First-principles data

lone silver atom on a free-standing one-layer 1T-HfSe2 membrane with one missing Se atom in the top face was studied in r2SCAN+rVV10 (remark: not checked against measurements), where its ΔE‡ for downward passage through the sheet, relative to the landing site on the upper face equals 2.37 eV and its E_b(bottom→top) through the sheet, referenced to the landing site equals 0.30 eV.
one Bi atom on substrate-free monolayer 1H-WSe2 with one vacant W site was studied in RPBE on r2SCAN+rVV10 geometries (remark: not checked against measurements; a trap on the path costs more to leave; from below, a trap on the path costs more to leave; assumes that the spin changes freely; leaving the opening costs more), where its ΔE‡ for downward passage through the sheet, relative to the landing site on the upper face equals 1.44 eV and its E_b(bottom→top) through the sheet, referenced to the landing site equals 1.44 eV.
one Hf atom on free-standing monolayer 1H-MoS2 with O in place of one S of the upper face was studied in rev-vdW-DF2 on r2SCAN+rVV10 geometries (remark: not checked against measurements; from below, a trap on the path costs more to leave; assumes that the spin changes freely), where its ΔE‡ for downward passage through the sheet, relative to the landing site on the upper face equals 2.91 eV and its E_b(bottom→top) through the sheet, referenced to the landing site equals 1.23 eV.
individual Sn atom on free-standing graphene with a pore-6 defect (six atoms of one ring removed), its 6 edge atoms each decorated with a single H was studied in rev-vdW-DF2 on r2SCAN+rVV10 geometries (remark: not checked against measurements), where its penetration barrier through the sheet from the landing site equals 1.71 eV.
Within HSE06+rVV10 on r2SCAN+rVV10 geometries, lone manganese adatom on suspended monolayer graphene with a subnanometre pore of one missing C6 ring, its 6 rim atoms replaced by oxygen (remark: not checked against measurements) is found to have a penetration barrier through the sheet from the landing site of 1.13 eV.
one V atom on free-standing graphene with a N-substituted C monovacancy (3 N atoms replacing the rim atoms) was studied in rev-vdW-DF2 on r2SCAN+rVV10 geometries (remark: not checked against measurements; leaving the opening costs more), where its penetration barrier through the sheet from the landing site equals 2.27 eV.
Ni adatom on free-standing single-layer hexagonal BN with a four-atom vacancy (one N plus its three nearest neighbours) and 6 O-substituted rim atoms was studied in rev-vdW-DF2 on r2SCAN+rVV10 geometries (remark: not checked against measurements), where its penetration barrier through the sheet from the landing site equals 0.31 eV.
Within RPBE on r2SCAN+rVV10 geometries, a single Pb atom on free-standing graphene with a one-ring six-atom hole (remark: not checked against measurements; assumes that the spin changes freely; leaving the opening costs more) is found to have a penetration barrier through the sheet from the landing site of 0.01 eV.
Within HSE06+rVV10 on r2SCAN+rVV10 geometries, one K atom on a free-standing InSe monolayer missing one Se atom from its upper face (remark: not checked against measurements) is found to have a ΔE‡ for downward passage through the sheet, relative to the landing site on the upper face of 3.03 eV and an E_b(bottom→top) through the sheet, referenced to the landing site of 3.24 eV.
Within rev-vdW-DF2 on r2SCAN+rVV10 geometries, single Co atom on a suspended 1T-PtSe2 monolayer containing a single Pt vacancy (remark: not checked against measurements; may not be converged; a trap on the path costs more to leave; from below, a trap on the path costs more to leave) is found to have a ΔE‡ for downward passage through the sheet, relative to the landing site on the upper face of 0.05 eV and an E_b(bottom→top) through the sheet, referenced to the landing site of 2.86 eV.
Within RPBE on r2SCAN+rVV10 geometries, one Ga atom on a free-standing octahedral (1T) HfS2 monolayer missing one S atom from the upper face and a nearest S atom from the lower face (remark: not checked against measurements; may not be converged; assumes that the spin changes freely) is found to have a penetration barrier through the sheet from the landing site of 0.84 eV.
Within rev-vdW-DF2 on r2SCAN+rVV10 geometries, one Ta atom on free-standing monolayer 1H-WS2 with one S vacancy in the upper face (remark: not checked against measurements; from below, a trap on the path costs more to leave) is found to have a ΔE‡ for downward passage through the sheet, relative to the landing site on the upper face of 3.92 eV and an E_b(bottom→top) through the sheet, referenced to the landing site of 0.51 eV.
one Co atom on a free-standing octahedral (1T) PtS2 monolayer missing one S atom from the upper face and a nearest S atom from the lower face was studied in rev-vdW-DF2 on r2SCAN+rVV10 geometries (remark: not checked against measurements; the saddle is unconfirmed; the empty opening is metastable; assumes that the spin changes freely; leaving the opening costs more), where its penetration barrier through the sheet from the landing site equals 0.86 eV.
Within HSE06+rVV10 on r2SCAN+rVV10 geometries, one Al atom on a free-standing trigonal-prismatic (1H) WS2 monolayer missing one S atom from its upper face (remark: not checked against measurements; assumes that the spin changes freely) is found to have a ΔE‡ for downward passage through the sheet, relative to the landing site on the upper face of 4.93 eV and an E_b(bottom→top) through the sheet, referenced to the landing site of 4.15 eV.
one Ga atom on a free-standing octahedral (1T) SnS2 monolayer missing one S atom from the upper face and a nearest S atom from the lower face was studied in HSE06+rVV10 on r2SCAN+rVV10 geometries (remark: not checked against measurements; may not be converged), where its penetration barrier through the sheet from the landing site equals 0.43 eV.
Within r2SCAN+rVV10, single-atom Cu on a free-standing graphene monolayer with a 4-atom vacancy (central C + 3 first neighbours) (remark: not checked against measurements; the atom falls into the opening, which then holds it; leaving the opening costs more) is found to have a penetration barrier through the sheet from the landing site of 0.00 eV.
Within rev-vdW-DF2 on r2SCAN+rVV10 geometries, single Cd atom on a pristine graphene monolayer without a substrate (remark: not checked against measurements) is found to have a penetration barrier through the sheet from the landing site of 12.65 eV.
isolated Ca atom on substrate-free 1H-WS2 single layer with a through-thickness S divacancy, one S atom missing from each face at the same lateral site was studied in HSE06+rVV10 on r2SCAN+rVV10 geometries (remark: not checked against measurements), where its penetration barrier through the sheet from the landing site equals 7.14 eV.
single Ga atom on a pristine graphene monolayer without a substrate was studied in r2SCAN+rVV10 (remark: not checked against measurements), where its penetration barrier through the sheet from the landing site equals 9.89 eV.
Within r2SCAN+rVV10, one Pd atom on a free-standing trigonal-prismatic (1H) MoSe2 monolayer missing one Se atom from its upper face (remark: not checked against measurements) is found to have a ΔE‡ for downward passage through the sheet, relative to the landing site on the upper face of 4.77 eV and an E_b(bottom→top) through the sheet, referenced to the landing site of 2.60 eV.
Within r2SCAN+rVV10, a single Ag atom on unsupported monolayer hexagonal BN with a six-atom ring hole passivated by 6 H, one per rim atom (remark: not checked against measurements) is found to have a penetration barrier through the sheet from the landing site of 0.87 eV.
a lone Na atom on free-standing graphene with a single C vacancy, strained by +6% biaxially was studied in HSE06+rVV10 on r2SCAN+rVV10 geometries (remark: not checked against measurements; the saddle is unconfirmed; assumes that the spin changes freely), where its penetration barrier through the sheet from the landing site equals 3.03 eV.
a single Zr atom on unsupported monolayer hexagonal BN with a six-atom ring hole passivated by 6 H, one per rim atom was studied in RPBE on r2SCAN+rVV10 geometries (remark: not checked against measurements), where its penetration barrier through the sheet from the landing site equals 0.20 eV.
one Sn atom on a free-standing GaSe monolayer missing one Se atom from its upper face was studied in r2SCAN+rVV10 (remark: not checked against measurements; may not be converged; a trap on the path costs more to leave; from below, a trap on the path costs more to leave; assumes that the spin changes freely), where its ΔE‡ for downward passage through the sheet, relative to the landing site on the upper face equals 2.42 eV and its E_b(bottom→top) through the sheet, referenced to the landing site equals 0.83 eV.